Simulation summary

Q: What does LAK give for a palladium-on-silicon substitution (next to 4 Hf and 4 Si) in hafnium disilicide (space group C2/c) (1 out of 20)?
A: The density of states within about 0.4 eV of the Fermi level is 0.230 states/eV per atom.